Computed values

Calculations on oxygen on a monolayer of Rh on Ir(111), after 300 L of O2 at 600 K with kinetic Monte Carlo on the mean of r2SCAN and BEEF-vdW yield an oxygen coverage θ_O of 0.56 ML.

With kinetic Monte Carlo on the mean of r2SCAN and BEEF-vdW, we obtain for O adsorbed on monolayer Pt on Ru(0001) after exposure to 3 L of O2 at 250 K an oxygen coverage θ_O of 0.00 ML.

With kinetic Monte Carlo on r2SCAN (our DFT code, runs: 64), we obtain for O_ads on Ru(0001) (O2 dose 3 L, dosing temperature 300 K) an oxygen coverage θ_O of 0.09 ML.

Calculations on oxygen on Mo(110), after 116 L of O2 at 400 K with kinetic Monte Carlo on r2SCAN (VASP) yield an oxygen coverage θ_O of 0.79 ML.

Calculations on oxygen on Rh(111) at -2% strain, after 100 L of O2 at 300 K with kinetic Monte Carlo on the mean of r2SCAN and BEEF-vdW yield an oxygen coverage θ_O of 0.45 ML.

Calculations on O adsorbed on monolayer Pt on Ir(111) after exposure to 100 L of O2 at 300 K with kinetic Monte Carlo on BEEF-vdW (VASP) yield an oxygen coverage θ_O of 0.00 ML.

With kinetic Monte Carlo on BEEF-vdW (Quantum ESPRESSO, lattice side: 14), we obtain for O_ads on Co(0001) (O2 dose 100 L, dosing temperature 250 K) an oxygen coverage θ_O of 0.36 ML.

Calculations on O adsorbed on monolayer Ru on Re(0001) after exposure to 1.37 L of O2 at 350 K with kinetic Monte Carlo on BEEF-vdW (VASP) yield an oxygen coverage θ_O of 0.29 ML.

With kinetic Monte Carlo on BEEF-vdW (VASP), we obtain for O_ads on Nb(110) (O2 dose 13.1 L, dosing temperature 400 K) an oxygen coverage θ_O of 0.85 ML.